Calculated properties

rutile SnO2 in P42/mnm, V migration by the interstitial mechanism, path: the lowest for long-range travel along one line, charge +4 / DFT-PBEsol (remark: the supercell may bias an open shell's anisotropy; not checked against measurements) / slope of the migration barrier with tensile biaxial strain in the (001) plane: -64 meV/% / slope of the migration barrier with tensile strain under uniaxial stress along [100]: -12 meV/%